Calculated properties

Within r²SCAN+SOC, monoclinic Sn5Ge4Pb3 [No. 8] (remark: doubtful: it includes the strain energy of another functional's geometry) is found to have an E_f of 0.2 eV per atom.
Within DFT (r2SCAN), tetragonal RbNa2H2F [No. 139] is found to have an E_f of -1.1 eV per atom.